Computed values

According to BEEF-vdW on rev-vdW-DF2 geometries, an ordered monolayer of the carboxylic acid C7H6O2 (R-COOH → RCOO* + H*, R = phenyl, H* on a surface anion) on clean (110) facet of RuO2 (3.4 molecules/nm², 2 per cell) (remark: this kind of calculation missed its lab check; r2SCAN+rVV10's magnetism here may be an artefact; such changes were mostly too negative; without spin, though the layer may be magnetic) has a work function change upon coating of -0.98 eV.

At the rev-vdW-DF2 level, an ordered monolayer of the alcohol C10H5F17O (R-OH → RO* + H*, R = 1H,1H,2H,2H-perfluorodecyl, H* on a surface anion) on clean rutile SnO2(110) (1.86 molecules/nm², 2 per cell) (remark: this kind of calculation missed its lab check; sensitive to the slab's thickness; such changes were mostly too negative) shows a work function change upon coating (vacuum level shift, no band bending) of -0.97 eV.

According to r2SCAN+rVV10 on rev-vdW-DF2 geometries, an ordered monolayer of the thiol C6H6S (R-SH → RS* + ½ H2, R = phenyl) on clean Cu(110) (4.46 molecules/nm², 2 per cell) (remark: this kind of calculation missed its lab check; without the metal adatoms that real thiolates bind; such changes were mostly too negative; a thicker slab binds a little more weakly) has a work function change upon coating of -0.63 eV.

According to rev-vdW-DF2, an ordered monolayer of the sulfonic acid C10H5F17O3S (R-SO3H → RSO3* + H*, R = 1H,1H,2H,2H-perfluorodecyl, H* on a surface anion) on clean anatase TiO2(101) surface (3.45 molecules/nm², 2 per cell) (remark: this kind of calculation missed its lab check; such changes were mostly too negative) has a work function change upon coating (vacuum level shift, no band bending) of 0.52 eV.

At the rev-vdW-DF2 level, an ordered monolayer of the carboxylic acid C12H25NO2 (R-COOH → RCOO* + H*, R = 11-aminoundecyl, H* on a surface anion) on bare wurtzite ZnO(10-10) (4.47 molecules per nm², 3 per cell) (remark: this kind of calculation missed its lab check; such changes were mostly too negative) shows a work function change upon coating (vacuum level shift, no band bending) of -1.08 eV.

At the BEEF-vdW on rev-vdW-DF2 geometries level, an ordered monolayer of the carboxylic acid C5H10O2 (R-COOH → RCOO* + ½ H2, R = butyl) on clean Al(111) (3.63 molecules/nm², 1 per cell) (remark: this kind of calculation missed its lab check; such changes were mostly too negative; a thicker slab binds a little more weakly) shows a work function change upon coating of -1.20 eV.

At the r2SCAN+rVV10 on rev-vdW-DF2 geometries level, an ordered monolayer of the alkene C6H12 (Si-H* + R-CH=CH2 → Si-CH2CH2R*, R = butyl) on H-passivated Si(110) surface with one H per top-layer Si (4.79 molecules/nm², 2 per cell) (remark: this kind of calculation missed its lab check; such changes were mostly too negative) shows a work function change upon coating (vacuum level shift, no band bending) of -0.70 eV.

According to rev-vdW-DF2, an ordered monolayer of the phosphonic acid C11H25O4P (R-PO(OH)2 → RPO3H* + H*, R = 11-hydroxyundecyl, H* on a surface anion) on clean (10-10) facet of AlN (2.59 molecules/nm², 2 per cell) (remark: this kind of calculation missed its lab check; such changes were mostly too negative; protons moved, so the layer isn't quite the equation's product) has a work function change upon coating (vacuum level shift, no band bending) of 0.64 eV.

At the BEEF-vdW on rev-vdW-DF2 geometries level, an ordered monolayer of C6H6O (R-OH → RO* + ½ H2, R = phenyl) on clean Ta(110) (3.72 molecules/nm², 2 per cell) (remark: this kind of calculation missed its lab check; such changes were mostly too negative; a ring has leant over, and binds through its carbons) shows a work function change upon coating of -1.76 eV.

At the BEEF-vdW on rev-vdW-DF2 geometries level, an ordered monolayer of the sulfonic acid C8H18O3S (R-SO3H → RSO3* + H*, R = octyl, H* on a surface anion) on clean (100) facet of MgO (4.55 molecules/nm², 2 per cell) (remark: this kind of calculation missed its lab check; such changes were mostly too negative) shows a work function change upon coating (vacuum level shift, no band bending) of 1.44 eV.

At the optB88-vdW on rev-vdW-DF2 geometries level, an ordered monolayer of the amine C4H11N (R-NH2 → RNH2*, R = butyl) on bare Ni(111) (5.5 molecules per nm², 2 per cell) (remark: this kind of calculation missed its lab check; such changes were mostly too negative; noisy by about 0.05 eV) shows a work function change upon coating of -3.37 eV.

At the optB88-vdW on rev-vdW-DF2 geometries level, an ordered monolayer of the sulfonic acid C18H38O3S (R-SO3H → RSO3* + ½ H2, R = octadecyl) on clean (110) facet of NiAl (3.46 molecules/nm², 2 per cell) (remark: this kind of calculation missed its lab check; such changes were mostly too negative; noisy by about 0.05 eV) shows a work function change upon coating of -0.64 eV.

According to BEEF-vdW on rev-vdW-DF2 geometries, an ordered monolayer of the carboxylic acid C9H18O2 (R-COOH → RCOO* + ½ H2, R = octyl) on bare WC(0001), ending in W (4.55 molecules/nm², 1 per cell) (remark: this kind of calculation missed its lab check; such changes were mostly too negative; a carboxylate has bent over, and binds through its carbon too) has a work function change upon coating of -0.49 eV.

At the optB88-vdW on rev-vdW-DF2 geometries level, an ordered monolayer of the carboxylic acid C11H5F17O2 (R-COOH → RCOO* + H*, R = 1H,1H,2H,2H-perfluorodecyl, H* on a surface anion) on bare rutile GeO2(110) (2.24 molecules per nm², 2 per cell) (remark: this kind of calculation missed its lab check; sensitive to the slab's thickness; such changes were mostly too negative) shows a work function change upon coating (vacuum level shift, no band bending) of -1.80 eV.

At the r2SCAN+rVV10 on rev-vdW-DF2 geometries level, an ordered monolayer of the phosphonic acid C7H9O3P (R-PO(OH)2 → RPO3H* + H*, R = benzyl, H* on a surface anion) on clean (10-10) facet of GaN (2.43 molecules/nm², 2 per cell) (remark: this kind of calculation missed its lab check; such changes were mostly too negative; protons moved, so the layer isn't quite the equation's product) shows a work function change upon coating (vacuum level shift, no band bending) of 0.40 eV.

According to optB88-vdW on rev-vdW-DF2 geometries, an ordered monolayer of the amine C8H19N (R-NH2 → RNH2*, R = octyl) on Ta-terminated (0001) face of θ-TaN (5.38 molecules/nm², 2 per cell) (remark: this kind of calculation missed its lab check; such changes were mostly too negative; noisy by about 0.05 eV) has a work function change upon coating of -3.15 eV.

At the r2SCAN+rVV10 on rev-vdW-DF2 geometries level, an ordered monolayer of the carboxylic acid C11H5F17O2 (R-COOH → RCOO* + ½ H2, R = 1H,1H,2H,2H-perfluorodecyl) on clean (100) facet of ZrN (2.73 molecules/nm², 2 per cell) (remark: this kind of calculation missed its lab check; such changes were mostly too negative) shows a work function change upon coating of 0.78 eV.

According to r2SCAN+rVV10 on rev-vdW-DF2 geometries, an ordered monolayer of the alkyne C20H38 (R-C≡CH → RCC* + ½ H2, R = octadecyl) on clean Ir(111) (3.93 molecules/nm², 1 per cell) (remark: this kind of calculation missed its lab check; such changes were mostly too negative) has a work function change upon coating of -1.88 eV.

According to rev-vdW-DF2, an ordered monolayer of the thiol C11H22S (R-SH → RS* + ½ H2, R = undec-10-enyl) on bare Rh(111) (4.02 molecules per nm², 1 per cell) (remark: this kind of calculation missed its lab check; such changes were mostly too negative) has a work function change upon coating of -1.33 eV.

According to BEEF-vdW on rev-vdW-DF2 geometries, an ordered monolayer of the aminosilane C15H35NSi (O-H* + R-SiMe2(NMe2) → O-SiMe2R* + HNMe2, R = undecyl) on 4H-SiC(0001), with one OH on each top Si atom (3.05 molecules/nm², 1 per cell) (remark: this kind of calculation missed its lab check; on the hexagonally stacked one of this polytype's two terraces; such changes were mostly too negative; the uncoated slab has two close forms, which differ in work function; the reference surface relaxed to a lower form) has a work function change upon coating (vacuum level shift, no band bending) of -0.55 eV.

According to BEEF-vdW on rev-vdW-DF2 geometries, an ordered monolayer of the amine C12H27N (R-NH2 → RNH2*, R = dodecyl) on clean hexagonal La2O3(0001) slab (4.99 molecules/nm², 2 per cell) (remark: this kind of calculation missed its lab check; such changes were mostly too negative) has a work function change upon coating (vacuum level shift, no band bending) of -1.41 eV.

According to optB88-vdW on rev-vdW-DF2 geometries, an ordered monolayer of the amine C6H7N (R-NH2 → RNH2*, R = phenyl) on bare tetragonal SrTiO3(001), SrO-ended (4.95 molecules/nm², 3 per cell) (remark: this kind of calculation missed its lab check; such changes were mostly too negative; protons moved, so the layer isn't quite the equation's product) has a work function change upon coating (vacuum level shift, no band bending) of 1.61 eV.

At the r2SCAN+rVV10 on rev-vdW-DF2 geometries level, an ordered monolayer of the thiol C8H18S (R-SH → RS* + H*, R = octyl, H* on a surface anion) on clean β-Ga2O3 (010) surface (1.46 molecules/nm², 1 per cell) (remark: this kind of calculation missed its lab check; such changes were mostly too negative) shows a work function change upon coating (vacuum level shift, no band bending) of -1.32 eV.